DFT results

At the HSE06+SOC level, Ga0.625In0.375N/Ga0.875In0.125N, strained to Ga0.625In0.375N (10−10) shows a CBO (Ga0.875In0.125N − Ga0.625In0.375N) of 0.402 eV, a calculated band gap E_g of Ga0.625In0.375N of 1.88 eV and a calculated band gap E_g of Ga0.875In0.125N of 2.26 eV.